Compound	Space group	Case	Method	Remark	Result
reaction hfac* + HI* → Hhfac* + I* on Ir(111)	-	Hhfac: hexafluoroacetylacetone (enol), hfac: hexafluoroacetylacetonate	rev-vdW-DF2	not checked against measurements	reaction energy relative to isolated adsorbed species, without coadsorbate interactions -1.82 eV
SrHg	Pm-3m	r2SCAN structure	LAK + Boltzmann transport with a constant mean free path	the same calculation in r2SCAN missed its lab check	ordinary low-field Hall coefficient RH at 295 K (negative for electrons) 0.457 ×10⁻¹⁰ m³/C
amorphous SiO2 with 4.1 OH/nm²	-	reaction O-[C3H9Si]* + MoOF4 → O-MoOF3* + [C3H9Si]F at a full inhibitor layer of (dimethylamino)trimethylsilane (bound by SiMe3(NMe2) + H* → SiC3H9* + C2H7N; 2.8 per nm²), at a gas pressure of 10 Pa, in a 1.45 nm² simulation cell	transition-state theory on optB88-vdW//r2SCAN+rVV10	not checked against measurements; an unconfirmed saddle; one patch of a glass that a learned potential made; the slab has a lower form; with estimated vibrations	kB T² d ln k/dT for the reaction from the adsorbed state at 400 °C 1.15 eV; log k (base 10, k in s⁻¹) for the surface reaction from the adsorbed state at 400 °C 2.7; log10 of the backward rate constant (s⁻¹) at 400 °C 2.0; log10 of the reactive sticking coefficient at 400 °C -10.0
loss of one H atom from adsorbed CH2OH to the Al/Co-terminated CoAl(110) surface, leaving HCHO* and H*	-	-	harmonic transition-state theory on rev-vdW-DF2	this method missed its lab check on barriers	log10(kf/s⁻¹) at 200 °C 7.6; log10(kf/s⁻¹) at 300 °C 8.6; log10(kf/s⁻¹) at 400 °C 9.3; log10 of the reverse rate coefficient in s⁻¹ per surface site at 300 °C, for unit coverages of the reacting species -0.9
bare Ru(0001) slab	-	reaction Hf(NMe2)4 → C8H23HfN4* + H* (by C-H scission; Hf(NMe2)4 = tetrakis(dimethylamido)hafnium) at a full inhibitor layer of bis(dimethylamino)dimethylsilane (bound by SiMe2(NMe2)2 → SiC6H17N2* + ½ H2; 1.9 per nm²), at a gas pressure of 10 Pa, in a 1.57 nm² simulation cell	transition-state theory on rev-vdW-DF2//r2SCAN+rVV10	not checked against measurements; the inhibitors move aside, over an unknown barrier; with estimated vibrations	kB T² d ln k/dT for the reaction from the adsorbed state at 250 °C 1.18 eV; log k (base 10, k in s⁻¹) for the surface reaction from the adsorbed state at 250 °C -2.7; log10 of the backward rate constant (s⁻¹) at 250 °C 6.7; log10 of the reactive sticking coefficient at 250 °C -17.3
Mo(110) (clean)	-	band of the symmetric C-H stretch of CH2 bonded to C and S (one mode per cell) at the reacting site after the step EtSH → SEt* + H* (EtSH dissociates at a bond to H), lateral cell size 1.1 nm²	r2SCAN+rVV10	the product may have lower forms	bond length averaged over the stretching bonds 1.092 Å; interatomic force constant along the bond axis, from the Cartesian Hessian 30.6 eV/Å²
a-Ga-Zn-O (cation ratio Ga:Zn = 2:1)	-	Ga atom (neighbours O at 1.85, 1.93, 2.02 and 2.03 Å; H at 1.61 Å; nearest metal Ga at 2.72 Å; 1.61 Å from the defect) at an O vacancy holding one H (charge +1; as H on metal; the missing O was bonded to 3 Ga; nearest metals Ga at 1.9 Å, Ga at 2.4 Å, Ga at 2.6 Å, Ga at 3.0 Å and Zn at 3.3 Å)	HSE06 ΔSCF on r2SCAN geometries	not checked against measurements; a learned potential made the glass; includes a lasting rearrangement of the glass; without the cell's charged background, about 0.2 eV higher per unit of positive charge	Ga 2p XPS binding energy shift vs. the mean over Ga atoms in the defect-free film -1.06 eV
gaseous CHF2OCH3	-	name: difluoromethyl methyl ether	B2GP-PLYP-D3(BJ)//ωB97X-D3(BJ)	not checked against measurements; the ion is at best metastable	adiabatic EA with the anion optimized to a complex of weakly interacting fragments 0.04 eV; E(neutral) − E(anion) at the optimised anion geometry (weakly bound fragments) 4.62 eV
amorphous Si3N4 with 4.3 NH2 and 4.3 NH per nm²	-	H2O adsorbed on a full inhibitor layer of acetylacetone (enol) (bound by Hacac + NH2* → C5H7O2* + NH3; 3.4 per nm²), 1.16 nm² cell	optB88-vdW//r2SCAN+rVV10	r2SCAN+rVV10 missed its lab check on layers' densities and losses; one patch of a glass that a learned potential made; the slab has a lower form	molecular ΔE_ads (negative for binding) -0.38 eV
Si(111):H, one H on each top Si atom, after substituting Cl for 7.8 H per nm²	-	lateral cell area of 1.15 nm²	r2SCAN+rVV10	-	q_Cl from Bader charge analysis, averaged over added Cl with 1 Si in the first coordination shell -0.75 e; d(Cl-Si), mean for added Cl bonded to 1 Si 2.062 Å
polar orthorhombic (Pca21) Hf0.5Zr0.5O2 with W on 12.5% of the cation sites and compensating vacancies on 6.25% of the cation sites	-	stress-free, one quasi-random Zr14Hf12W4O64 cell, single domain, axis 1 the long one and 3 along the polarization as counted from fluorite	HSE06 hybrid DFT	not checked against measurements; the polar phase is strongly distorted; functionals disagree widely	film piezoelectric modulus d33,f under substrate clamping, along c -5.98 pm/V
unmodified tungsten (110)	-	ordered monolayer of the thiol C8H18S (R-SH → RS* + ½ H2, R = octyl), 3.54 molecules/nm², 1 per cell	BEEF-vdW on rev-vdW-DF2 geometries	this kind of calculation missed its lab check; such changes were mostly too negative	work function shift ΔΦ on coating -2.04 eV
gaseous ZnH(SiH3)	-	name: hydrido(silyl)zinc	ωB97M-V without VV10//ωB97X-D3(BJ)	-	total dipole moment 0.27 D
gas-phase reaction ScCp2Et → ScCp2 + Et	-	-	r2SCAN-D4//PBE0-D3(BJ)	not checked against measurements	bond strength as the dissociation enthalpy at T = 298 K 233.4 kJ mol⁻¹
cyclo[CH2CH2CH2CH2CHCH] adsorbed on Si/Ti-terminated C54-TiSi2(131) (axes a < b < c)	-	-	detailed balance with unit sticking on rev-vdW-DF2	this method missed its lab check on binding energies	base-10 logarithm of the desorption rate constant in s⁻¹ at 200 °C 6.1; base-10 logarithm of the desorption rate constant in s⁻¹ at 300 °C 8.2; base-10 logarithm of the desorption rate constant in s⁻¹ at 400 °C 9.6
aqueous conversion of [Hf(NH3)(OH)2(H2O)5]²⁺ (dodecahedral, singlet) to [Hf(NH3)(OH)2(H2O)4]²⁺ (capped trigonal prismatic, singlet)	-	mass-balanced with liquid-phase water	ωB97M-V/SMD//B3LYP-D4 with 12 explicit outer waters and a learned potential's vibrations	not checked against measurements; unsure by about 10 kJ/mol	ΔG⦵ at 25 °C 19.0 kJ mol⁻¹
the gas-phase reaction MoOCl4 + SiH(OSiH3)3 → MoO(Si(OSiH3)3)Cl3 + HCl	-	second reactant: a molecular model of a hydride; surface modeled: silica	ωB97X-D3(BJ)	a species has a lower, rearranged form	r_Mo–Si (new bond in product 1) 2.59 Å; BO_Mayer(Mo–Si) of the new bond in product 1 0.77; net atomic charge of Mo in the first product by Hirshfeld partitioning 0.69 e
hafnon (HfSiO4)	-	pair made of N on the O site and interstitial H, charge -1, spin 1/2, about C1 symmetry, nucleus: Si with 4 O at 1.61 to 1.63 Å, 3.68 Å from the atom with the most spin	PBEsol on HSE06 geometries	this charge is never the stable one; not a gapped ground state in this method; the isotropic part lacks core polarization	²⁹Si isotropic hyperfine coupling constant -1.65 MHz; anisotropic ²⁹Si hyperfine constant b (A∥ = a + 2b) -1.06 MHz
H_i near the interfaces of the HfO2/SiO2/Si(110) stack	-	1.7 Å into the amorphous SiO2 from interface 4, the lower (110) face of Si against SiO2, bonded to 1 O at charge +1, bonded to 2 Hf at charge -1	HSE06 hybrid DFT	one site in one model; its depth differs with its charge	total spin moment in charge state -1 0.00 μ_B; length of the shortest bond formed by the H atom, with Hf, charge state -1 2.031 Å; IAO charge of the H atom, charge state -1 -0.35 e
MgO(111) pre-hydroxylated to 13.1 bridging OH per nm², with 8.7 HF per nm² subsequently adsorbed	-	lateral cell area of 0.92 nm²	RPBE//r2SCAN+rVV10	a rebuilt layer, which a real surface needn't reach	change in vacuum level on surface modification, aligned to the potential in the slab interior 3.19 eV
Pd (111) surface, no adsorbates	-	removal of one surface atom as Pd(g), lateral cell area of 0.79 nm²	rev-vdW-DF2//r2SCAN+rVV10	not checked against measurements; an upper bound; its electronic state is in doubt; r2SCAN+rVV10's magnetism here may be an artefact	lowest removal energy found among the sites, with any ligands supplied by the surface 4.99 eV
interstitial H at the coincidence interface of B20 CoSi(001) with Ta-terminated WC-type TaN(0001)	-	energetically preferred site, 1.54 nm² of interface per solute atom, 8:21 surface cells matched at 0°, mismatch strain of -0.5% and -1.5% taken up by TaN	r2SCAN meta-GGA	an idealized interface, with no sites tried inside the TaN; the host has moments that may be an artifact; the interface was relaxed in a higher electronic state	shortest H-Ta distance from the solute 1.86 Å; shortest H-Si distance from the solute 2.22 Å; q_Bader of the H solute -0.61 e; H solute Voronoi volume 9.5 Å3
dissociative electron ionisation of an isolated Ge(SiH3)3 molecule into Ge(SiH3)2⁺, neutral SiH3 and 2 outgoing electrons	-	-	PBE0-D3(BJ)//ωB97X-D3(BJ)	not checked against measurements	thermochemical threshold at 0 K 10.13 eV
Mo(NH3)F5* → Mo(NH3)F4* + F* on the Mo/N-terminated β-Mo2N(001) surface	-	-	optB88-vdW//rev-vdW-DF2	this method puts whole depositions too far uphill	reaction energy relative to isolated adsorbed species, without coadsorbate interactions -1.76 eV